We ran HSE03 on a neutral missing Si atom (site 2 of 5) in 15R-SiC (space group R3m, #160) (70-site supercell) and found that its computed widest DOS gap near the Fermi level EF is 0.903 eV, its computed HOMO-LUMO gap is 0.000 eV, its net spin magnetisation per cell is 2 μ_B and its maximum site-projected spin moment is 0.382 μ_B. When undoped SiC (15R, R3m) is measured, the band gap is 3.0 eV (indirect).
We ran r2SCAN on a neutral V vacancy (6-fold site) in Ta2VN3 (space group P3) (36-atom cell, from the pure elements) and found that its energy of formation is 3.59 eV.
We ran PET-OMAD-S (machine-learned potential) on monoclinic ordered Ga0.75Al0.25As0.5P0.25Sb0.25 (space group Pm, #6) and found that its mean atomic volume is 23.4 Å^3/atom.
We ran PBE on a slab model of the (110) surface of HfC (roughly 10 Å in thickness, outermost Hf sites occupied by Nb) and found that its density of states N(E) averaged over approximately EF ± 0.2 eV is 0.503 states/eV per atom.
We ran MACE-MPA-0 (machine-learned potential) on a neutral missing Ti atom in orthorhombic Sr2TiO4 (space group Immm, #71) (biaxially strained by -0.75% in the (100) plane, supercell of 35 atoms, pure-element chemical potentials) and found that its energy of formation is 14.33 eV.
When rhombohedral PtTe (space group R-3m, #166) is calculated with PBEsol, the density of states N(E) averaged over approximately EF ± 0.2 eV is 0.465 states/eV per atom and the ⟨vF⟩ is 8.159 10⁵ m/s.
When a C substitutional on N in rhombohedral InBNSb (space group R3m, #160) (on 1 of 7 sublattice sites) is calculated with r2SCAN, the density of states N(E) averaged over approximately EF ± 0.4 eV is 0.110 states/eV per atom.
When a (001) slab of scheelite-type YVO4 (film thickness 5.7 Å) is calculated with PBE, the surface energy γ is 0.58 J/m^2.
We ran PBE on a (11-20) slab of niccolite (NiAs) (film thickness 5.5 Å) and found that its density of states N(E) averaged over approximately EF ± 0.4 eV is 0.667 states/eV per atom.
When a (110) slab of orthorhombic MnFeCoNi (space group Pmm2, #25) (film thickness 4.0 Å) is calculated with PBEsol, the electron work function is 4.61 eV.
When an As substitutional on Te in trigonal ordered Cd0.25Zn0.75S0.75Te0.25 (space group P3m1, #156) (on 1 of 4 sublattice sites) is calculated with r2SCAN, the substitution energy is 0.75 eV.
We ran PBEsol on a (100) slab of tetragonal MgAg3 (space group I4/mmm, #139) (film thickness 4.1 Å) and found that its density of states N(E) averaged over approximately EF ± 0.2 eV is 0.378 states/eV per atom.
We ran PBEsol on δ-WN and found that its density of states N(E) averaged over approximately EF ± 0.4 eV is 0.508 states/eV per atom.
When a neutral O vacancy (site 2 of 3) in MoO3-II (space group P21/m) (32-atom cell, O-rich) is calculated with rVV10, the energy of formation is 4.55 eV.
We ran PET-OMat-S (machine-learned potential) on wurtzite Si0.5Ge0.5 (space group P6_3mc, #186) and found that its mean atomic volume is 21.9 Å^3/atom.
We ran PBEsol on an Au substitutional on Hg in trigonal ordered Cd0.5Hg0.5Te (space group P3m1, #156) (on 1 of 9 sublattice sites) and found that its substitution energy is 0.70 eV.
When a (001) slab of monoclinic ordered Ge0.4Si0.6 (space group C2/m, #12) (16.1-Å-thick slab passivated with hydrogen) is calculated with r2SCAN, the ionisation energy is 4.83 eV.
We ran PBE+D4 on a neutral S-on-Te antisite (site 1 of 2) in InGa3Te2S2 (space group P3m1) (32-atom cell, from the pure elements) (remark: doubtful: it includes the strain energy of another functional's geometry) and found that its energy of formation is -0.86 eV.
We ran PBEsol on a (110) slab of fcc Ti (film thickness 4.3 Å) and found that its surface energy γ is 2.07 J/m^2. As measured, Ti (phase not stated) has a mean surface energy of 1.7 J/m² (high temperature, printed temperature unit doubtful).
When a sheet of AuBr (space group P42/ncm) (1 layer) is calculated with LDA (remark: doubtful), the electron effective mass m* is 3.36 m_0.
We ran PBE on orthorhombic Ta3Ti (space group Cmmm, #65) and found that its computed bandgap energy is 0.00 eV.
We ran PBE on tetragonal K5Ca2P3 (space group I4/mmm, #139) and found that its orientationally averaged effective hole mass (harmonic average) is 0.646 m_0, its G_VRH is 14.00 GPa, its polycrystalline Young's modulus (Hill) is 34.72 GPa, its elastic constant C11 is 43.23 GPa, its elastic constant C12 is 17.18 GPa and its elastic constant C13 is 10.68 GPa.
We ran PBEsol on a Cr substitutional on Fe (site 2 of 2) in tetragonal Fe6PtPd (space group P4/mmm, #123) (on 1 of 24 sublattice sites) (remark: doubtful) and found that its substitution energy is -0.38 eV.
When a two-dimensional (2D) nanosheet of CdBiO2Cl is calculated with PBE0@PBE, the CBM depth below vacuum is 3.03 eV.